Simulation summary

the lead zirconium tantalum oxide Pb4Zr2Ta2O13 [No. 1] was studied in HSE06, where its ion-clamped dielectric constant equals 5.10, its refraction index equals 2.26, its n_max − n_min equals 0.034, its below-gap reflectance equals 0.149 and its electronic part of the polarisability (α_el) equals 42.9 Å³ per formula unit.
Within r2SCAN, the barium hafnium oxide Ba2Hf7O16 [No. 148] is found to have an E_above_hull of 46 meV atom⁻¹, a cohesive energy per atom of 7.46 eV/atom, a density ρ of 9.14 g/cc and a ΔE_f with SOC of -3.692 eV/atom.
Ca3BCNCl2 [Pnma] (at 600 K) was studied in r2SCAN, where its cutoff frequency for 50% of the phonon heat transport in 100 nm grains equals 84 1/cm and its cutoff frequency for 90% of the phonon heat transport in 100 nm grains equals 242 1/cm.
Within r²SCAN+U, the lanthanum nickel oxide La3Ni2O7 [No. 63] (at 300 K) is found to have a cutoff frequency for 50% of the phonon heat transport in 100 nm grains of 108 1/cm and a cutoff frequency for 90% of the phonon heat transport in 100 nm grains of 530 1/cm.